Computed values

crystal; case; theory; remark; result
a-Si3N4 slab carrying 4.3 F and 4.3 NH per nm² of surface; etch step (*N)2(*NH)SiF + HF(g) → (*N)2SiF2···*NH2 (HF adding across the Si-N back bond (to *NH)), at the Si that starts bonded to F at 1.59, N at 1.69, N at 1.80 and N at 1.84 Å, 1.16 nm² cell; RPBE//r2SCAN+rVV10; "not checked against measurements; one patch of a glass that a learned potential made; one site of one small amorphous model; the surface is metastable, as it has a lower form"; energy change on adsorption of the intact reactant (negative if bound) -0.25 eV
Cl-terminated Si0.5Ge0.5(100)-(2×1) with one Cl per dimer atom; "etch step (*Ge)2SiCl2 + H(g) → (*Ge)SiHCl2 + *Ge• (H• breaking the Si-Ge back bond, from the Si side; once the site has reacted with 1 Cl2), at a site with one Si that starts bonded to Cl at 2.03, Cl at 2.09, Ge at 2.37 and Ge at 2.43 Å, whose 2.43 Å bond breaks, 1.22 nm² cell"; RPBE//r2SCAN+rVV10; "not checked against measurements; includes the strain of a crowded layer; one random arrangement of the alloy"; "energy change on adsorption of the intact reactant (negative if bound) 0.09 eV; reaction energy from separated reactants to product -1.53 eV; E(product) − E(separated reactants) at the best site found -2.24 eV"
H-covered Ge(001)-2×1; reaction GeCl2(g) + H* → GeHCl2* (insertion in a surface bond) at a surface Ge atom, 2.56 nm² cell; rev-vdW-DF2//r2SCAN+rVV10; not checked against measurements; "energy of adsorption before reaction, with negative values for bound states -0.64 eV; reaction energy relative to the separated reactants -0.84 eV"
chlorine-terminated m-HfO2(-111) with a Cl surface density of 9.2 nm⁻²; ligand transfer Cl* + HBr → Br* + HCl, which hands Br to a top Hf atom (originally bonded to 4 O and 3 Cl), 1.31 nm² cell; HSE06-D3(BJ)//r2SCAN+rVV10; "not checked against measurements; includes the strain of a crowded layer"; energy of adsorption before the reaction step (negative if bound) -0.29 eV
OH-functionalized amorphous SiO2 (4.1 groups/nm²); reaction O-H* + Si3H8 → O-SiH2(SiH3)* + SiH4 (first ligand exchange), 1.45 nm² cell; r2SCAN+rVV10; "not checked against measurements; one patch of a glass that a learned potential made"; "energy change on reactant adsorption (adsorbed minus separated) -0.67 eV; reaction energy with reactants and products at infinite separation -1.08 eV; reaction energy ΔE from non-interacting reactants to adsorbed products, desorption not included -1.25 eV; desorption energy of the gas-phase product 0.17 eV"
clean (110) face of AlSb; "reaction H2S(g) → SH* + H* (dissociative adsorption; SH goes to the Al atom and H to the Sb atom) at two bonded surface atoms (bare Al and bare Sb), 1.61 nm² cell"; rev-vdW-DF2//r2SCAN+rVV10; not checked against measurements; "energy of adsorption before reaction, with negative values for bound states -0.89 eV; reaction energy relative to the separated reactants -0.74 eV"
(001)-oriented Si with an otherwise Cl-saturated 2×1 surface reconstruction; reaction GeH3SiH3(g) → GeH2SiH3* + H* (dissociative adsorption) at the two atoms of one dimer (bare Si and bare Si), 2.36 nm² cell; HSE06-D3(BJ)//r2SCAN+rVV10 with a ωB97M-V cluster correction; not checked against measurements; "energy change on reactant adsorption (adsorbed minus separated) -0.85 eV; reaction energy relative to the separated reactants -2.69 eV"
ScF3(100) at its fivefold site; "ligand transfer F* + TiCl4 → Cl* + TiFCl3, which hands Cl to a top Sc atom (originally bonded to 5 F; already with 1 Cl in place of as many F), 1.62 nm² cell"; rev-vdW-DF2//r2SCAN+rVV10; not checked against measurements; energy of adsorption before the reaction step (negative if bound) -0.92 eV